Computed values

Within PBEsol, InAlO3 (C2/m) (uniaxial ε_[001] = +4.5%, ε_⊥ = 0) (remark: doubtful) is found to have a hole eff. mass (directional harmonic avg.) of 3.158 m0.